reaction SiH3CH3* → CH3* + SiH3* on Si-terminated MnP-type RhSi(011) (axes b < a < c) precovered with 20.2 Rh per nm², A = 1.58 nm² by harmonic transition-state theory on r2SCAN+rVV10//rev-vdW-DF2 (remark: the same calculation in rev-vdW-DF2 missed its lab check on clean surfaces' barriers; it may split as it lands; the path may rise further; only an estimate, as no saddle converged; further bonds break past the saddle) -> log10(k<sub>1</sub>/s⁻¹), forward step, T = 200 °C 12.2, log10(k<sub>1</sub>/s⁻¹), forward step, T = 300 °C 12.3, log10(k<sub>1</sub>/s⁻¹), forward step, T = 400 °C 12.3
clean Mo(110) surface, C atom (bonded to H, O and 2 C; one of 4 alike) of intact adsorbed Hf(OiPr)4, 0.65 nm⁻² coverage by RPBE ΔSCF on r2SCAN+rVV10 geometries (remark: not checked against measurements) -> core-level C 1s binding-energy shift (relative to C bonded to H, O and 2 C in gaseous Hf(OiPr)4, after adding the adsorbate-free surface's work function) -0.88 eV
W6 cluster adsorbed on monolayer WS<sub>2</sub>, lowest-energy geometry found, no chemical reaction with the support by DFT-PBEsol (remark: the same calculation in r2SCAN+rVV10 missed its lab check; the intact adatom is only metastable) -> binding energy per atom relative to isolated adatoms (positive = bound) 4.09 eV
the reaction Rh(CH2CHCHCH2)(Cp)* → Rh(cyclo[CCHCHCHCH])(CH2CHCHCH2)* + H* on Rh(211) precovered with 7.3 CO per nm², 1.78 nm² cell by r2SCAN+rVV10//rev-vdW-DF2 (remark: the same calculation in rev-vdW-DF2 missed its lab check on clean surfaces' barriers; the slab's lower magnetic state isn't used) -> energy barrier for the surface reaction from the adsorbed initial state 1.31 eV, E<sub>TS</sub> − E(gas-phase reactant) -2.31 eV
solid Gd(C5HMe4)3 (C5HMe4 has SMILES Cc1c(C)c(C)[cH-]c1C), molecular crystal, space group R-3, 2 formula units per primitive cell, hypothetical packing copied from the Y analogue by r2SCAN+rVV10//rev-vdW-DF2 (remark: the same calculation in rev-vdW-DF2 missed its lab check on differences between like compounds) -> sublimation energy at 0 K without ZPE 159.8 kJ/mol, latent heat of sublimation at 298 K 155.6 kJ/mol
hydroxylated ZrO<sub>2</sub> (monoclinic) (-111), 4.5 bridging OH/nm^2, reaction (O)2Zr(NEtMe)2* + H2O → (O)2Zr(NEtMe)(OH)* + HNEtMe (co-reactant's ligand exchange; following O-H* + Zr(NEtMe)4 → O-Zr(NEtMe)3* + HNEtMe and then O-H* + O-Zr(NEtMe)3* → (O)2Zr(NEtMe)2* + HNEtMe; the grafted Zr is bonded to four O of the surface), surface supercell of 1.33 nm² by r2SCAN+rVV10 (remark: this method missed its lab check on barriers; the path ends above the lowest product, and the step's own rise may be far lower; the reference surface relaxed to a lower form) -> max(E<sub>j</sub> − E<sub>i</sub>) over all states i and later states j of the reaction path, including the desorbed state 2.19 eV
the reaction CF3C(O)O* → CF2C(O)O* + F* on Ir(111) precovered with 7.8 F per nm², 1.03 nm² cell by rev-vdW-DF2 -> C-F bond length in the transition state (breaking bond) 2.18 Å, transition-state imaginary-mode wavenumber with immobile slab atoms, sign dropped 85 cm-1, Q<sub>ads</sub>^TS (Bader, net) -0.59 e, ΔE<sub>ZPE</sub>‡ for the forward reaction -0.06 eV
polar orthorhombic HfO<sub>2</sub> (No. 29), Sc-vacancy pair (Sc<sub>Hf</sub>–V<sub>O</sub>), charge +2, spin 1/2, on the O site with 3 Hf at a mean 2.10 Å, about C1 symmetry, nucleus: O with 2 Hf at 2.06 to 2.18 Å and 1 Sc at 2.09 Å, 2.73 Å from the atom with the most spin by DFT-HSE06 (remark: the electron may be partly the host's own) -> ¹⁷O hyperfine coupling (A<sub>xx</sub> + A<sub>yy</sub> + A<sub>zz</sub>)/3 -3.97 MHz, anisotropic ¹⁷O hyperfine coupling constant b (A∥ = a + 2b) -4.15 MHz, integrated spin magnetization in the atom's Voronoi volume 0.021 electrons, l = 0 projected spin population in the atom's PAW sphere 0.001 electrons, p-orbital spin population in the atom's PAW sphere 0.020 electrons
amorphous mixed oxide of indium, gallium and zinc in the atomic proportions 2:3:1, O atom (bonded to 1 In and 2 Ga; 3.26 Å from the defect) at an O vacancy (charge +2; the missing O was bonded to 1 In, 2 Ga and 1 Zn; nearest metals Zn at 2.2 Å, Ga at 2.3 Å, Ga at 2.3 Å, In at 2.5 Å and Ga at 3.3 Å) by LAK on r2SCAN geometries (remark: such values missed their lab check; a learned potential made the glass; includes a lasting rearrangement of the glass) -> ¹⁷O quadrupolar coupling constant C_Q 4.74 MHz
Langmuir–Hinshelwood step Si<sub>3</sub>H<sub>8</sub>* + Cl* → SiH<sub>3</sub>SiH<sub>2</sub>SiH<sub>2</sub>* + HCl* on Cl-precovered (8.9 Cl per nm²), Si-terminated Mo<sub>3</sub>Si(110), A = 1.35 nm² by harmonic transition-state theory on rev-vdW-DF2 (remark: this method missed its lab check on clean surfaces' barriers; the layer rearranges into a higher form than its reference, and a lower one may exist; the barrier may be too high, as the path starts above the reactants' lowest state) -> log10 of the forward rate constant in site⁻¹ s⁻¹ at 200 °C and unit coverages -24.1, log10 of the forward rate constant in site⁻¹ s⁻¹ at 300 °C and unit coverages -18.2, log10 of the forward rate constant in site⁻¹ s⁻¹ at 400 °C and unit coverages -14.1
Sc-doped GaAs (F-43m, 6.9×10²⁰ cm⁻³, 3.12% of Ga sites substituted), periodically repeated neutral impurity with -43m point symmetry, at the pure host's r2SCAN lattice constants by DFT-r2SCAN (remark: not checked against measurements) -> mean nearest-neighbour distance of scandium 2.588 Å, displacement of the Sc atom from its ideal lattice site 0.00 Å, average nearest-neighbor distance of the replaced atom in the undoped crystal 2.454 Å
reaction AlH(acac)* → AlH* + acac* on Al/Cu-terminated η2-CuAl(001) (axes b < c < a), acac: acetylacetonate by optB88-vdW//rev-vdW-DF2 (remark: the same calculation in rev-vdW-DF2 missed its lab check; a much lower path may exist; DFT didn't follow the whole path) -> energy barrier for the surface reaction from the adsorbed initial state 1.62 eV
tetragonal SrTiO3 (I4/mcm), Cr on Ti's site, charge +2 by DFT-r2SCAN (remark: metastable, as the same atoms form a lower defect) -> Ti Bader charge averaged over 2 atoms located 3.9 Å from the center of the defect 2.27 e, Bader effective charge of an individual O atom at a distance of 4.2 Å from the defect center -1.28 e, Bader effective charge of an individual O atom at a distance of 4.3 Å from the defect center -1.28 e, Bader effective charge of an individual O atom at a distance of 4.4 Å from the defect center -1.29 e
clean Ag(111) surface, Cl atom (bonded to 3 Ag of the surface) of the adsorbed product of the step MoCl5 → MoCl4* + Cl*, 0.87 nm⁻² coverage by RPBE ΔSCF on r2SCAN+rVV10 geometries (remark: not checked against measurements; may be in another magnetic state; the product may have lower forms) -> ΔBE(Cl 2p3/2) vs. Cl bonded to H in HCl(g) (adsorbate-free surface work function Φ added) -6.46 eV
Se on Si's site near the interface of pseudomorphic Si0.75Ge0.25 on Si(001), 2.1 Å into the Si0.75Ge0.25 from interface 1, at a site bonded to 4 Si by TASK (remark: one site in one model; the same calculation in HSE06 missed its lab check) -> (+2/+1) charge transition level above the VBM of Si<sub>0.75</sub>Ge<sub>0.25</sub> 0.14 eV, (+1/0) charge transition level above the VBM of Si<sub>0.75</sub>Ge<sub>0.25</sub> 0.53 eV
4H-SiC(000-1), with one H on each top C atom, after adsorbing 24.4 O per nm², 0.98 nm² cell by r2SCAN+rVV10 (remark: a rebuilt layer, which a real surface needn't reach; on the hexagonally stacked one of this polytype's two terraces) -> mean Bader charge before the modification, lifted surface Si bonded to 2 O of the added atoms 2.91 e, average Bader charge after modification on lifted surface Si bonded to 2 added O 3.20 e, d<sub>avg</sub> of uncleaved silicon–carbon back bonds before the surface is modified (surface Si subsequently raised and coordinated by 2 added O) 1.873 Å, avg. Si–C backbond length, post-modification (intact bonds only, raised surface Si with 2 added O attached) 1.834 Å
SiO<sub>2</sub>/strained-Si<sub>0.75</sub>Ge<sub>0.25</sub>(001) (in-plane lattice constant of Si), Si atom (bonded to 3 Si at 2.38 to 2.41 Å; 0.0 Å from the defect's centre; 0.5 Å into the Si0.75Ge0.25 from the interface) at a Si dangling bond (backed by three Si) (charge -1; 0.5 Å into the Si0.75Ge0.25 from the interface) in a stack by r2SCAN ΔSCF on HSE06 geometries (remark: atoms' shifts narrowly missed their lab check; one small model of the interface; the alloy is an ordered stand-in; the frozen core made Si's shifts 12% too large in test molecules) -> E<sub>B</sub>(Si 2p, with defect) − E<sub>B</sub>(Si 2p, same atom without defect) -1.51 eV
wurtzite GaN (No. 186), Mg-Zn pair (Mg<sub>Ga</sub>–Zn<sub>Ga</sub>), charge -1, spin 1/2, about C1 symmetry, nucleus: Ga with 4 N at 1.92 to 1.96 Å, 3.64 Å from the atom with the most spin by DD-PBE0 on HSE06 geometries -> ⁶⁹Ga quadrupolar coupling constant C<sub>Q</sub> -7.64 MHz, integrated spin magnetization in the atom's Voronoi volume -0.002 electrons
near-interface H interstitial in Si<sub>2</sub>N<sub>2</sub>O/Si(001), 0.5 Å deep on the Si side of interface 1, 1 Si bonds for q = +1, 1 Si bonds for q = -1, E<sub>F</sub> = E<sub>VBM</sub>(Si), μ from H<sub>2</sub> molecules by HISS (remark: one site in one model; not converged with the cell's size; not checked against measurements) -> formation energy (q = -1) 1.59 eV
AlInP<sub>2</sub> (No. 115), Al-site Zr, growth conditions chosen to minimise the dopant's formation energy, chemical potentials of -2.99 eV (Zr) and -1.35 eV (Al) referenced to the elements by r2SCAN with HSE06 band edges + a polaron self-interaction correction (remark: not checked against measurements) -> formation energy E<sub>f</sub> of the defect with charge 0 for a Fermi level at the top of the valence band 2.38 eV
vacant O site in amorphous In–Ga–Mg oxide (In:Ga:Mg = 1:1:1), averaged across sites, E<sub>F</sub> at the CBM, relative to half the O<sub>2</sub> energy by DD-PBE0 (remark: a learned potential made the glass; not checked against measurements) -> defect formation energy, q = +2 5.38 eV
amorphous mixed oxide of indium, gallium and zinc in the atomic proportions 1:3:6, O atom (bonded to 1 Ga and 2 Zn at 1.83 to 1.97 Å) (the lower in coupling of 2 such), quenched sample no. 8, free of defects by HSE06 on r2SCAN geometries (remark: such values missed their lab check; a learned potential made the glass) -> ¹⁷O quadrupolar coupling constant C_Q 4.34 MHz
β-PbF<sub>2</sub>(111) surface, reaction Pb(CH3)2* → Pb vacancy + Pb(CH3)2(g) at a top Pb atom (originally bonded to 7 F), cell area 1.35 nm² by r2SCAN+rVV10 (remark: not checked against measurements; may include a rearrangement of the surface; the vacancy's form may be peculiar to r2SCAN+rVV10) -> energy required for desorption of the etch product 0.97 eV
InGaZnO<sub>4</sub> in the amorphous phase, Ga atom (bonded to 4 O; 2.55 Å from the defect) at interstitial H (charge -1; as a hydroxyl; nearest metals Ga at 2.6 Å, Ga at 2.7 Å, In at 2.9 Å, Ga at 3.0 Å and Ga at 3.4 Å) by HSE06 on r2SCAN geometries (remark: such values missed their lab check; a learned potential made the glass; metals trap two of the electrons, and in HSE06 such forms are almost never as stable as charge +1; includes a lasting rearrangement of the glass; the sign means little, as η is near 1) -> C_Q(⁷¹Ga) 25.7 MHz